AlFeW (I4mm, tetragonal) was studied in r2SCAN, where its E_f equals 0.0 eV per atom.
InSbSe (Cm, monoclinic) was studied in r²SCAN+rVV10, where its E_f equals -0.4 eV per atom.
Ca5PdPt4 (P4/mmm, tetragonal) was studied in r2SCAN, where its E_f equals -0.9 eV per atom.
Pd2SbSr (Pna21, orthorhombic) was studied in r2SCAN, where its E_f equals -0.9 eV per atom.
Within r2SCAN, Mg2Pd2Sn2Sr (R-3m, rhombohedral) is found to have an E_f of -0.6 eV per atom.
Within r²SCAN+rVV10, BiI3Sr3 (Pm-3m, cubic) is found to have an E_f of -1.7 eV per atom.
Tb2CoGa8 (P4/mmm) was studied in r2SCAN, where its E_f equals -0.5 eV per atom.
Within r2SCAN, Ag4BrClF2 (Pmmn) is found to have an E_f of -0.8 eV per atom.
Within r2SCAN, Ba2Pd2Sr (Immm, orthorhombic) is found to have an E_f of -0.5 eV per atom.
Within r2SCAN, Ag5PdSc6 (Cmmm, orthorhombic) is found to have an E_f of -0.4 eV per atom.
CoTi6Zn5 (Immm, orthorhombic) was studied in r2SCAN, where its E_f equals -0.2 eV per atom.
Au2Cs2S4Sn (Fddd, orthorhombic) was studied in r²SCAN+rVV10, where its E_f equals -0.8 eV per atom.
Within r²SCAN+rVV10, ordered In0.5Ga0.5Bi (I-42d, tetragonal) is found to have an E_f of 0.0 eV per atom.
Within r2SCAN, CuHfInNi (P-3m1, trigonal) is found to have an E_f of -0.3 eV per atom.
As2Mg2Zn (Ibam, orthorhombic) was studied in r2SCAN, where its E_f equals -0.5 eV per atom.
Within r2SCAN, Sr2PdCu (P21/m) is found to have an E_f of -0.4 eV per atom.
Au2PdY3 (P4/mmm, tetragonal) was studied in r2SCAN, where its E_f equals -0.9 eV per atom.
Ag2SbO4 (P4122) was studied in r2SCAN, where its E_f equals -0.8 eV per atom.
Within r2SCAN, AsRh5Ti (P4/mmm, tetragonal) is found to have an E_f of -0.6 eV per atom.
Within r2SCAN, L12 AlHf3 is found to have an E_f of -0.2 eV per atom.
Within r2SCAN, Al6AuBa2Pd (R-3m, rhombohedral) is found to have an E_f of -0.5 eV per atom.
Within r²SCAN+rVV10, Fr2AuAsCl6 (Fm-3m) is found to have an E_f of -1.3 eV per atom.
I4MgSr (P2/m, monoclinic) was studied in r²SCAN+rVV10, where its E_f equals -1.5 eV per atom.
Within r2SCAN, Au3O2Rb8 (P-1, triclinic) is found to have an E_f of -0.6 eV per atom.
Within r2SCAN, CoGa4Ir2Sc (R-3m, rhombohedral) is found to have an E_f of -0.5 eV per atom.
AcF6H2Na (C2/c, monoclinic) was studied in r2SCAN, where its E_f equals -3.1 eV per atom.
Within r²SCAN+rVV10, Cl5Cs2HgRb (Cmc21, orthorhombic) is found to have an E_f of -1.8 eV per atom.
SmTl3 (Pm-3m, cubic) was studied in r2SCAN, where its E_f equals -0.4 eV per atom. Experiment gives SmTl3 (Pm-3m) a formation enthalpy of -37.91 kcal/mol (AuCu3 type, 298 K, DTA).
YCuAgAl (F-43m) was studied in r2SCAN, where its E_f equals -0.3 eV per atom.
MoNi6Rh (Fmmm) was studied in r2SCAN, where its E_f equals 0.0 eV per atom.
Within r²SCAN+U, Cs2F12Fe3Li (R-3m, rhombohedral) is found to have an E_f of -2.8 eV per atom.
K2P4SnZn3 (Cm, monoclinic) was studied in r2SCAN, where its E_f equals -0.5 eV per atom.